DFT results

Task: estimate the PBE0-D3(BJ)/SMD//B3LYP-D4 result for the aqueous cleavage of the Si-N bond of Si(CH2SiH3)(OH)2-NHSiH3 (a cluster model of SiCN) by F⁻ with NH4⁺ (3 further explicit waters, etchant at 1 mol/L, its parts already together, associative path) (remark: this method missed its lab check; in ωB97M-V/SMD it lies below a neighboring minimum, so is no barrier from that side).
Answer: Gibbs energy of the third transition state relative to the separated reactants (H transfer, 25 °C) 32.9 kJ/mol and Gibbs energy of the fourth transition state relative to the separated reactants (Si-N breaks, 25 °C) 38.0 kJ/mol

Q: What does r²SCAN-D4/SMD//B3LYP-D4 give for hydrolytic Si–O cleavage facilitated by aqueous F⁻ in a Si(OSiH3)2F-OSiH3 cluster representing SiO2 (3 additional explicit water molecules, 1 M etchant, associative mechanism) (remark: this method missed its lab check; in ωB97M-V/SMD it lies below a neighboring minimum, so is no barrier from that side)?
A: The Gibbs energy of the third transition state relative to the separated reactants (2 H transfers, 25 °C) is 36.1 kJ/mol.

Q: What does r²SCAN-D4/SMD//B3LYP-D4 give for Si–O bond scission in Si(OH)2F-OSi(OH)3, a molecular model of SiO2, via acidic hydrolysis with H3O⁺ in water (2 additional explicit water molecules, 1 M etchant, associative mechanism) (remark: this method missed its lab check; in ωB97M-V/SMD it lies below a neighboring minimum, so is no barrier from that side; probably too high, as the hydronium must stay beside the bond)?
A: The Gibbs energy of the third transition state relative to the separated reactants (Si-O breaks and H transfer, 25 °C) is 73.3 kJ/mol.